Q: What does HSE06 give for SrS<sub>3</sub>O<sub>9</sub> [C2, #5]?
A: The computed band-gap energy is 4.3 eV.

Task: estimate the HSE06 result for B4C [Cc].
Answer: computed band-gap energy 4.0 eV
In the lab, B4C (R-3m) shows a band gap of 2.09 eV (boron carbide, exact stoichiometry not stated; later revised value).

Q: What does r2SCAN give for pekovite (SrSi<sub>2</sub>B<sub>2</sub>O<sub>8</sub>)?
A: The computed band-gap energy is 6.3 eV.

Q: What does DD-RSH-CAM give for aluminum phosphate (AlPO<sub>4</sub>) [P2<sub>1</sub>, #4]?
A: The computed band-gap energy is 11.1 eV.
In experiments on AlPO4 (phase not stated), the optical gap is 8.1 eV.

Q: What does HSE06 give for PBrO<sub>4</sub> [I-4, #82]?
A: The computed band-gap energy is 4.1 eV.

Task: estimate the r2SCAN result for SrSc<sub>2</sub>IrO<sub>6</sub> [P2<sub>1</sub>/c, #14] (remark: without spin-orbit coupling).
Answer: computed band-gap energy 0.3 eV

Q: What does r2SCAN give for ScMo2N3 [P1] (no spin)?
A: The computed band-gap energy is 0.0 eV.

Task: estimate the r2SCAN0 result for BaV2F12 [Fd-3].
Answer: computed band-gap energy 6.5 eV